Calculated properties

Compound; Space group; Case; Functional; Result
Y₈Pd; P6̄2m; -; MGGAC; D(E) averaged from about 0.2 eV below to about 0.2 eV above EF 1.117 states/eV per atom
Nb₂Co; P3̄m1; biaxial ε∥ = -3%, (0001) plane; DFT (PBEsol); "D(E) averaged from about 0.2 eV below to about 0.2 eV above EF 0.909 states/eV per atom; spin polarization near the Fermi level 20.44 %; largest local spin magnetic moment μ_spin 0.841 μB; spin-orbit-induced magnetic anisotropy energy (positive for an easy axis) 0.021 meV/atom; K_MCA (> 0 for an easy axis) 0.229 MJ/m³; orbital magnetic moment μL of the most magnetic species 0.043 μB"
Sc₃Al; Pm3̄m; -; vdW-DF2; "D(E) averaged from about 0.2 eV below to about 0.2 eV above EF 1.507 states/eV per atom; Fermi velocity averaged over the Fermi surface 2.130 10⁵ m/s; polycrystalline shear modulus in the Voigt-Reuss-Hill approximation 38.80 GPa; Hill-averaged Young's modulus 96.43 GPa; single-crystal elastic constant C11 102.2 GPa; single-crystal elastic constant C12 42.61 GPa"
In3GaAs3P; P4/mmm; -1.2% biaxial strain in the (001) plane; SCAN; D(E) averaged from about 0.2 eV below to about 0.2 eV above EF 0.507 states/eV per atom